Simulation summary

compound & symmetry & case & theory & remark & result \\
\hline
Mg₃Se₂Te & Cc & Sb at the Se position (SbSe) (site 1 of 2), substitution level 1/16 & DFT-HSE06 & - & cell parameter a 7.470 Å; b-axis lattice constant 13.09 Å; c lattice constant 7.509 Å; ⟨d_NN⟩ (dopant site, 4-fold coordination) 2.804 Å; ΔV_atom/V_atom 1.158 % \\
InAl₃PAs₃ & Pmm2 & - & DFT-r2SCAN & - & cell parameter a 4.048 Å; b-axis lattice constant 4.050 Å; c lattice constant 11.48 Å \\
CaIrO3-type NaNiF₃ & - & neutral F vacancy (VF) (site 2 of 2), supercell of 30 atoms & DFT-r2SCAN & not the ground state & net spin magnetization integrated over the cell 11 Bohr magnetons; largest local magnetic moment (spin contribution) 1.756 Bohr magnetons \\
Mg₂HfTiN₄ & P2/m & neutral Ti vacancy (VTi), 32-atom supercell, elemental reference states & DFT-HSE06 & doubtful: it includes the strain energy of another functional's geometry & E_f 12.00 eV \\
Bi2Ti4O11 & P-1 & S substituting for O (site 5 of 6), 1 in 22 & r²SCAN+D3(BJ) & doubtful: the cell isn't fully relaxed & substitution energy E_sub 4.17 eV \\
spinel Mg₂VO₄ & - & Fe at the vanadium position (Fe(V)), substitution level 1/4 & DFT-PBEsol & - & cell parameter a 8.338 Å; ⟨d_NN⟩ (dopant site, 4-fold coordination) 1.895 Å; ΔV_atom/V_atom 0.366 % \\
GaNbO4 & I41md & - & SevenNet-l3i5 (machine-learned potential) & without LO-TO splitting & highest Γ-point phonon frequency 798 cm^-1 \\
Ti₅FeN₆ & C2/m & neutral N vacancy (VN) (site 2 of 2), supercell of 36 atoms & DFT-r2SCAN & not the ground state & density of states within about 0.4 eV of the Fermi energy 0.401 states/eV per atom; spin polarisation in the vicinity of the Fermi level -13.44 %; net spin magnetization integrated over the cell 11.7 Bohr magnetons; largest local magnetic moment (spin contribution) 3.393 Bohr magnetons \\
BeCd₃Te₄ & I4̄2m & Cu at the Cd position (CuCd) (site 1 of 2), substitution level 1/15 & PBEsol+D3(BJ) & doubtful & net spin magnetization integrated over the cell 0.057 Bohr magnetons; largest local magnetic moment (spin contribution) 0.014 Bohr magnetons \\
Ta₂Si & I4/mcm & - & DFT-PBEsol & - & density of states within about 0.4 eV of the Fermi energy 0.592 states/eV per atom \\
MnFe₇(1 0 0) surface & Cmmm & 6.9-Å-thick slab & DFT-HSE06 & - & calculated band gap E_g 0.00 eV \\
SnTe₂ & Pa3̄ & I at the Te position (ITe), substitution level 1/16 & HSE03 & doubtful: the average over energy may be far from the value at the Fermi level itself, and can even change the other way & density of states within about 0.4 eV of the Fermi energy 0.214 states/eV per atom \\